{"formula": "GdNbO4 (110)/Si (111), lattice match 3", "xc": "r2SCAN+rVV10 with HSE06 band edges", "remark": "4f levels left out", "valence band offset (GdNbO4 relative to Si) [eV]": -3.58, "conduction band offset (GdNbO4 relative to Si) [eV]": 0.489}
{"formula": "P63/mmc MoTe2(0001) on C2221 Y3TaO7(110)", "xc": "r2SCAN+rVV10 with HSE06 band edges", "valence band offset (MoTe2 relative to Y3TaO7) [eV]": 1.72, "conduction band offset (MoTe2 relative to Y3TaO7) [eV]": -2.14}